Q: What does HSE06 ΔSCF on r2SCAN+rVV10 geometries give for a surface Zr atom (bonded to 6 O, and to N of the adsorbate; 1.5 Å below the adsorbate-free surface's top heavy atom; one of 2 alike) beside intact adsorbed ZrCp(NMe2)3 on hydroxylated monoclinic ZrO2(-111), with 4.5 bridging OH per nm² (coverage 0.75 per nm²) (remark: its lab check passed, but had no case like this; partly dissociated, with a bond stretched by over 18%; its calibration, in a metal, may not carry over; a bond of the surface opens; less sure for a transition metal in a compound)?
A: The E<sub>B</sub>(Zr 3d5/2) (adsorbate-free surface E<sub>vac</sub> = 0, calibrated to one experimental line) is 186.11 eV.